{"formula": "diamond cubic Si", "sg": "Fd-3m", "case": "N–Zn defect pair (N_Si–Zn_Si), spin magnetic moments of 1 and 0 μB in charge states 0 and -1, respectively", "xc": "HISS", "remark": "such values missed their lab check", "emission bandwidth at 0 K for electron capture by a center of charge 0 [eV]": 0.18, "photoluminescence linewidth at 0 K for recombination of a valence-band hole with the defect in charge state -1 [eV]": 0.13}
{"formula": "amorphous In-Ga-Zn oxide (In:Ga:Zn = 2:1:2)", "case": "O atom (bonded to 3 In and 1 Zn; 3.44 Å from the defect) at interstitial H (charge -1; as a hydroxyl; nearest metals Zn at 2.5 Å, In at 2.7 Å, In at 2.8 Å, In at 3.0 Å and Zn at 3.1 Å)", "xc": "HSE06 on r²SCAN geometries", "remark": "such values missed their lab check; a learned potential made the glass; metals trap two of the electrons, and in HSE06 such forms are almost never as stable as charge +1; includes a lasting rearrangement of the glass", "NQCC C_Q for ¹⁷O [MHz]": -2.49}
{"formula": "the reaction Ru(C2H5)Cp(CO)2* → Ru(cyclo[CCHCHCHCH])(C2H5)(CO)2* + H* on Ru(10-15) precovered with 11.8 H per nm²", "case": "1.69 nm² cell", "xc": "harmonic transition-state theory on r²SCAN+rVV10//rev-vdW-DF2", "remark": "the same calculation in rev-vdW-DF2 missed its lab check on clean surfaces' barriers; only an estimate, as no saddle converged; may be too fast, as any rise to the separated fragments isn't counted", "log10 of the rate constant of the forward reaction in s⁻¹ at 200 °C": 7.5, "log10 of the rate constant of the forward reaction in s⁻¹ at 300 °C": 8.3, "log10 of the rate constant of the forward reaction in s⁻¹ at 400 °C": 8.9, "log10 of the reactive uptake coefficient at 300 °C, excluding site blocking by the layer": 0.0}
{"formula": "the reaction TaHCp2(NH)* → TaHCp2* + NH* on N-terminated ε-TaN(10-11)", "xc": "optB88-vdW//rev-vdW-DF2", "remark": "the same calculation in rev-vdW-DF2 missed its lab check", "barrier height from the adsorbed reactant to the transition state [eV]": 0.67}
{"formula": "amorphous gallium-zinc oxide (1:1 Ga:Zn)", "case": "O atom (bonded to 1 Ga and 2 Zn; 3.38 Å from the defect) at an O vacancy (charge +2; the missing O was bonded to 4 Zn; nearest metals Zn at 1.8 Å, Zn at 2.1 Å, Zn at 2.4 Å, Zn at 2.5 Å and Ga at 3.0 Å)", "xc": "DFT-r2SCAN", "remark": "such values missed their lab check; a learned potential made the glass", "NQCC C_Q for ¹⁷O [MHz]": 5.43, "quadrupolar asymmetry parameter ηQ": 0.14}
{"formula": "ordered Hf0.5Zr0.5O2", "sg": "Pc", "case": "W–Y defect pair (W_Hf–Y_Zr), polar orthorhombic phase, Hf and Zr in alternate (001) planes, charge -1, spin 1, about C1 symmetry, nucleus: O with 1 W at 2.05 Å, 1 Hf at 2.14 Å and 1 Zr at 2.16 Å, 2.05 Å from the atom with the most spin", "xc": "DD-PBE0 on HSE06 geometries", "¹⁷O isotropic hyperfine coupling constant [MHz]": 2.23, "anisotropic part b of the ¹⁷O hyperfine interaction (A∥ = a_iso + 2b) [MHz]": 2.24, "¹⁷O quadrupole coupling constant [MHz]": 2.76, "spin-up minus spin-down electron count in the atom's Voronoi cell [electrons]": 0.073}
{"formula": "O vacancy near the interface of SiO2 on polar 4H-SiC surfaces", "case": "2.6 Å into the amorphous SiO2 from interface 2, the C face, (000-1), of 4H-SiC against SiO2, total charge 0, reaction: Si-Si + H2O → Si-OH + H-Si", "xc": "HISS", "remark": "one path at one site in one model; an end point may not be fully relaxed; the reactants have a lower arrangement; not checked against measurements", "EIS relative to neutral site + H2O(g) [eV]": 0.08}
{"formula": "heavily vanadium-doped 3C-SiC (F-43m, doping concentration 1.5×10²¹ cm⁻³, 3.12% Si-site substitution)", "case": "periodically repeated neutral impurity with -42m point symmetry, at the pure host's r2SCAN lattice constants, SOC not included", "xc": "HSE06 on r²SCAN geometries", "remark": "not checked against measurements; another form is close in energy, and other methods may prefer it", "total magnetic moment per dopant [μB]": 1, "magnetisation projected onto the V atom [μB]": 1.00, "magnetic moment on the neighbours of V [μB]": -0.09}
{"formula": "pre-reactive complex for the protonolysis reaction ReF6 + N2H4 → Re(NH2NH)F5 + HF in the gas phase", "case": "doublet spin state", "xc": "ωB97X-D3(BJ)", "remark": "spin-contaminated", "ΔS with respect to the free reactants at 298 K and 1 bar [J/(mol K)]": -171.7, "Hirshfeld charge of the first reactant fragment [e]": -0.33, "total spin population on the atoms of the first reactant": 1.00}
{"formula": "(100)-oriented LiF surface", "case": "ligand transfer F* + SiHCl(CH3)2 → Cl* + SiHF(CH3)2, which hands Cl to a top Li atom (originally bonded to 5 F), surface area of 1.18 nm² per cell", "xc": "HSE06-D3(BJ)//r²SCAN+rVV10", "remark": "r2SCAN+rVV10 missed its lab check on barriers; the product has a lower form; the saddle covers only part of the step", "overall energy barrier, desorption included (largest energy rise from any state to any later state) [eV]": 2.05}
{"formula": "amorphous mixed oxide of indium, gallium and zinc in the atomic proportions 5:1:6", "case": "Zn atom (bonded to 4 O; 3.34 Å from the defect) at an O vacancy (charge +2; the missing O was bonded to 3 In; nearest metals In at 2.1 Å, In at 2.3 Å, In at 2.4 Å, In at 3.0 Å and In at 3.2 Å)", "xc": "DFT-r2SCAN", "remark": "such values missed their lab check; a learned potential made the glass", "QCC C_Q for Zn-67 [MHz]": -27.2, "quadrupolar asymmetry parameter ηQ": 0.58}
{"formula": "amorphous In-Zn oxide (In:Zn = 5:1)", "case": "In atom (bonded to 5 O; 2.84 Å from the defect) at interstitial H (charge -1; as H on metal; nearest metals In at 1.8 Å, In at 2.2 Å, In at 2.8 Å, In at 3.0 Å and In at 3.3 Å)", "xc": "LAK on r²SCAN geometries", "remark": "such values missed their lab check, which had only other elements; a learned potential made the glass; the structure isn't a minimum in HSE06; usually not the lowest form at this charge", "¹¹⁵In quadrupolar coupling constant C_Q [MHz]": 266}